Simulation summary

Sn₂TaSe₄Te₂ (P3m1, #156) | LDA | average DOS within approximately ±0.2 eV of the Fermi level: 0.406 states/eV per atom
η-AuSn₄ (Ccce, #68), +3% uniaxial strain along [100] | MVS | average DOS within approximately ±0.2 eV of the Fermi level: 0.398 states/eV per atom
HfFe5 (F-43m), at 2.5 GPa | LDA | average DOS within approximately ±0.2 eV of the Fermi level: 1.317 states/eV per atom | degree of spin polarisation around E_F: -33.96 % | maximum local spin moment: 2.555 μB
Cu₃AlS₄ (I4̄2m, #121), +2.25% uniaxial strain along [001] | HSE06 | average DOS within approximately ±0.2 eV of the Fermi level: 0.559 states/eV per atom | E(ε) − E(0): 0.866 meV atom⁻¹ | uniaxial normal stress (compression negative): 0.918 GPa
γ-TiAl (P4/mmm, #123), +2.4% shear strain between [001] and [110] | SCAN | average DOS within approximately ±0.2 eV of the Fermi level: 0.780 states/eV per atom | mean Fermi velocity ⟨v_F⟩: 4.094 10⁵ m/s | E(ε) − E(0): 3.749 meV atom⁻¹ | stress in shear: 3.162 GPa
B2 YZn (Pm-3m), at 1 GPa | LDA+SOC | average DOS within approximately ±0.2 eV of the Fermi level: 1.186 states/eV per atom | mean Fermi velocity ⟨v_F⟩: 2.743 10⁵ m/s
MgMnNi2C (P4/mmm) | r²SCAN (remark: not the ground state) | average DOS within approximately ±0.2 eV of the Fermi level: 0.653 states/eV per atom | degree of spin polarisation around E_F: 15.78 % | maximum local spin moment: 3.076 μB
Ag₂AsS₃ (Imm2, #44) | HSE06 (remark: doubtful: it relaxed to a cell whose proportions differ from the given one's by over 8%) | average DOS within approximately ±0.2 eV of the Fermi level: 0.073 states/eV per atom
FeNi₄ (Immm, #71) | r2SCAN+SOC | average DOS within approximately ±0.2 eV of the Fermi level: 0.946 states/eV per atom | maximum local spin moment: 3.008 μB | max. abs. orbital moment on a single atom: 0.053 μB
Zr2S3Te (P3m1) | r²SCAN | average DOS within approximately ±0.2 eV of the Fermi level: 0.208 states/eV per atom
BaLa₂O₂ (I4/mmm, #139) | LAK | average DOS within approximately ±0.2 eV of the Fermi level: 0.810 states/eV per atom
TaMo₅ (Cmmm, #65), +1% biaxial strain in the (001) plane | PBEsol | average DOS within approximately ±0.2 eV of the Fermi level: 0.509 states/eV per atom | E(ε) − E(0): 4.343 meV atom⁻¹ | mean in-plane stress (negative in compression): 4.153 GPa